Calculated properties

Within r²SCAN ΔSCF, the sulfur–oxygen complex (S_Si–O_i) in diamond cubic silicon in Fd-3m, No. 227 (charge 0, atom: S with 3 Si at 2.20 to 2.65 Å and 1 O at 2.65 Å, part of the defect) (remark: such values missed their lab check, which had only other elements; one k-point can split like atoms by about 0.3 eV) is found to have an initial-state term of ΔE_B(S 2p) (reference: S on the Si site, defect charge 0) of -1.22 eV.
The sulfur–vacancy complex (S_Ge–V_Ge) in diamond-cubic germanium (at the measured lattice, charge -2, atom: S with 3 Ge at 2.41 to 2.42 Å, part of the defect) was studied in r²SCAN ΔSCF (remark: such values missed their lab check, which had only other elements; one k-point can split like atoms by about 0.3 eV), where its initial-state term of ΔE_B(S 2p) (reference: S on the Ge site, defect charge 0) equals -0.03 eV.